First-principles data

With DFT (LDA), we obtain for BiScO2S (space group P4mm) an average volume per atom of 17.1 Å3/atom. With DFT-PBEsol, we obtain for monoclinic YCuAl (space group No. 12) an average volume per atom of 18.8 Å3/atom. With DFT-PBEsol, we obtain for monoclinic Cs4SiGeS6 (space group No. 8) (2 GPa) an average volume per atom of 29.7 Å3/atom. Calculations on Rb3KI8 (space group Cm) with DFT-PBEsol yield an average volume per atom of 48.2 Å3/atom. With MACE-MPA-0+D3(BJ) (machine-learned potential), we obtain for monoclinic ordered MoS0.5Se1.5 (space group No. 12) an average volume per atom of 19.7 Å3/atom. With HSE06+D3, we obtain for orthorhombic AuC2N3 (space group No. 63) an average volume per atom of 15.2 Å3/atom. Calculations on tetragonal W2NbRu2Cu (space group No. 99) with DFT-r2SCAN yield an average volume per atom of 14.8 Å3/atom. With MS1, we obtain for tetragonal ZrInZn2 (space group No. 119) an average volume per atom of 18.6 Å3/atom. With rVV10, we obtain for Bi4S3SeTe2 (space group R3m) an average volume per atom of 30.2 Å3/atom. With DFT-PBEsol, we obtain for Mg2Y2Cu2As3P (space group Cm) an average volume per atom of 19.6 Å3/atom. With DFT-PBEsol, we obtain for tetragonal ZnTa2Se6 (space group No. 136) an average volume per atom of 22.8 Å3/atom. With DFT (LDA), we obtain for rhombohedral CsBiSeTe (space group No. 160) an average volume per atom of 34.9 Å3/atom.